First-principles data

crystal  space group  system  functional  remark  result  experiment
Cd3HgCl5Br3  Cm  sheet, 2 layers  GLLB-SC  -  calculated bandgap energy 4.30 eV  -
B2 RuAl  Pm-3m  (110) surface, 10.6 Å film  PBEsol  doubtful: it includes the strain energy of another functional's geometry  E_surf 2.56 J/m2  -
orthorhombic thallium(I) iodide  -  atomically thin sheet, N = 3 layers  HSE06@PBE  -  calculated bandgap energy 2.73 eV  bulk TlI (Cmcm): band gap 2.8 eV
ordered Hf0.5Ti0.5Te2  -  V_{Hf}× center in a sheet, simulation box of 36 atoms  PBEsol  -  calculated E_LUMO − E_HOMO 0.000 eV  -
SiGeN2O  No. 4  -  PBEsol  -  volumetric mass density 3.730 g/cm3; mean nearest-neighbor separation 1.698 Å; a-axis length 5.370 Å; cell length b 4.987 Å; lattice parameter c 5.386 Å; conventional unit cell angle β 116.7 °  -
In3GaP4  Amm2  neutral P vacancy (next to 1 Ga and 3 In), 32-atom cell, from the pure elements  PBEsol  -  formation energy E_f 2.38 eV  -
MnNbP2  P-3m1  (10-10) surface, 11.5 Å film  PBE  -  mean nearest-neighbor separation 2.389 Å; vertical distance between the film's topmost and bottommost nuclei 10.80 Å; shortest interatomic distance 2.341 Å  -
hcp rhenium  -  H_{i}× center, relative to the pure elements, supercell of 48 atoms  r²SCAN  doubtful  formation energy E_f 0.01 eV  -